First-principles data

When NbFe2Ru in F-43m is calculated with r²SCAN, the real dielectric function ε1(633 nm) is 3.1 and the imaginary dielectric function ε2(633 nm) is 26.

When HfTaNb14 in Cmmm is calculated with r²SCAN, the Drude plasma frequency is 6.43 eV, the root-mean-square Fermi velocity is 4.57 ×10⁵ m/s, the ρ0 × λ is 5.98 ×10⁻¹⁶ Ω m², the lowest Drude plasma frequency is 5.74 eV, the largest principal value of ωp is 7.35 eV and the best-axis ρλ is 4.53 ×10⁻¹⁶ Ω m².

When TaPt in P4/mmm is calculated with r²SCAN, the bare conduction-electron plasma energy Ep is 6.56 eV, the lowest bare plasma energy over all polarisations is 6.24 eV, the lowest plasmon energy is 14.32 eV, the −ε′/ε″ (633 nm) is 0.14, the fraction of incident sunlight absorbed by an opaque specimen is 38 % and the light transmittance τv of a 10 nm layer is 16 %.

When Sr2MgFeO6 in Fm-3m is calculated with r²SCAN, the average spin moment per Fe atom including induced moments is 3.99 Bohr magnetons.